Calculated properties

Compound, Symmetry, System, Theory, Remark, Result
Al₄Cu₅, I4/mmm, -, DFT (r2SCAN), -, volume 12.9 Å³ per atom
BeZnTe2, Pna21, -, MACE-MPA-0+D3(BJ) (machine-learned potential), -, lowest optical phonon at the zone centre (negative if imaginary) 49.07 cm⁻¹
SnGaIr₄U₄, P4/m, -, PBEsol+SOC, doubtful, calculated band gap 0.00 eV
Bi₆TeO₁₂, R3̄, "bismuth-site antimony, 1 in 12", DD-r2SCANH, -, calculated widest gap near the Fermi level 4.273 eV; calculated gap between filled and empty levels 4.273 eV
CrCuSr₂O₃S, P4/nmm, "copper-site nickel, 12.5% Ni", DFT (r2SCAN), -, net spin moment of the cell 25 μB; largest spin moment on one atom 2.440 μB
CuPtRhNb, I4̄m2, -, DFT (r2SCAN), -, volume 14.5 Å³ per atom
Cu₅Pt₄Ge, P1̄, -, PET-OMat-S (machine-learned potential), -, shear modulus (Hill average) 56.29 GPa; Young's modulus (Hill average) 152.8 GPa; Poisson's ratio (Hill average) 0.358; longitudinal speed of sound in a polycrystal 4.234 km/s; transverse speed of sound in a polycrystal 1.992 km/s; elastic Debye temperature 278.9 K
(100) Cr₈N surface, P4₂/mnm, 16.5 Å film, DFT (LDA), -, calculated band gap 0.00 eV
(112̄0) ZnCd₄S₄Se surface, R3m, 6.1 Å film, DFT (r2SCAN), -, ionization potential 6.07 eV
Ta3NbN4, Imm2, "(100) surface, 4.4 Å film", DFT (r2SCAN), -, work function 4.17 eV
SnZnBa₂, P2₁/m, -, DFT (r2SCAN), -, formation energy -0.54 eV per atom
Ga₂Ni₃La₂, P2₁/m, "gallium-site indium, 1 in 8", hybrid DFT (HSE06), -, density of states within about 0.4 eV of the Fermi level 0.504 states/eV per atom
PdLiRbF₆, P312, -, hybrid DFT (HSE06), -, calculated smallest direct gap 4.773 eV
ZrIrGa2, Cmcm, -, DFT (r2SCAN), -, volume 16.6 Å³ per atom
(100) ZnCu₂O₃ surface, Pmmn, 3.9 Å film, PBEsol+DMFT, -, largest lasting moment of a d shell in the paramagnet 0.842 μB; largest instantaneous moment of a d shell 0.939 μB
La3Mn2N5, Immm, "(010) surface, 7.5 Å film", DFT (r2SCAN), not the ground state, net magnetic moment 0.53 μB per atom
Rh5In6, Immm, -, PET-MAD-S 1.6 (machine-learned potential), -, formation energy -0.51 eV per atom
L12 TiIr3, Pm-3m, "La substituting for Ti, 1 in 8", OFR2, -, substitution energy 3.02 eV
RuNbGe, P6̄m2, "neutral antisite ruthenium on the germanium sublattice, 36-atom cell", vdW-DF3-opt2, -, density of states within about 0.4 eV of the Fermi level 0.670 states/eV per atom
HfCuGe2, P4/nmm, "(100) surface, 7.5 Å film", DFT (r2SCAN), -, density of states within about 0.2 eV of the Fermi level 0.573 states/eV per atom
Li₂Cr₉Si₁₆, P1, close pair, GAM, doubtful: it includes the strain energy of another functional's geometry, interaction energy of the pair (negative for attraction) 0.189 eV
TaH2, Fm-3m, -, hybrid DFT (HSE06), -, density of states within about 0.2 eV of the Fermi level 0.304 states/eV per atom; mean Fermi velocity 6.261 10⁵ m/s
IrO₃, R3̄c, "neutral interstitial oxygen, 32-atom cell", DFT (LDA), -, density of states within about 0.4 eV of the Fermi level 0.547 states/eV per atom
Co₂NbMg, Fm3̄m, -, DFT (PBEsol), -, net magnetic moment 0.25 μB per atom
Zr12C6As2PSe3, P-62m, -, DFT (LDA), doubtful: it includes the strain energy of another functional's geometry, energy of mixing from Zr4C2PSe and Zr4C2AsSe in the P-6m2 structure 3.349 meV/atom
Zr2Ta2AlC3, P3m1, "neutral Al-on-Ta antisite (site 4 of 4), 48-atom cell", OFR2, -, density of states within about 0.4 eV of the Fermi level 0.369 states/eV per atom
(110) AgYCa₂ surface, P4mm, 5.2 Å film, DFT (PBEsol), -, work function 2.89 eV
Li3LaNb4O12, Im-3, "Ag substituting for Li, 1 in 6", DFT (r2SCAN), -, lattice constant a 7.732 Å; mean distance from the doped site to its 4 nearest neighbours 2.313 Å; change in volume per atom 2.148 %
Cu3Au-type Ni₃Mn, -, "nickel-site cobalt, 1 in 24", DFT (PBEsol), -, lattice constant a 3.503 Å; mean distance from the doped site to its 12 nearest neighbours 2.472 Å; change in volume per atom -0.158 %
HfCo₂Si₂, I4/mmm, "silicon-site bismuth, 1 in 10", PET-OMat-S (machine-learned potential), -, substitution energy 4.01 eV
NaCrSe2, R3m, -, rMS-RPBEl, doubtful: it includes the strain energy of another functional's geometry, formation energy -0.86 eV per atom
(100) V₅TaC₄ surface, C2/m, 18.4 Å film, hybrid DFT (HSE06), -, calculated band gap 0.00 eV